Calculated properties

| crystal | space group | case | method | remark | formation energy with Fermi level in mid gap [eV] | most stable charge with Fermi level in mid gap [e] |
|---|---|---|---|---|---|---|
| tetragonal lead(II) titanate | P4mm | N_O center, on the 2c site with 2 Ti neighbours at a mean 1.97 Å, with the pure elements as reservoirs | rev-vdW-DF2 with HSE06 band edges | not checked against measurements | 3.97 | -1 |
| h-BN | P63/mmc | Sc on B's site, with the pure elements as reservoirs | r²SCAN+rVV10 with HSE06 band edges | not converged with the cell's size; not checked against measurements | 2.45 | 0.00 |